Crystal, Space group, System, Method, Net spin moment of the cell [μB], Largest spin moment on one atom [μB]
delafossite CuInO2, R-3m, "Ge substituting for O, 1 in 26", DFT (LDA), 1.982, 0.631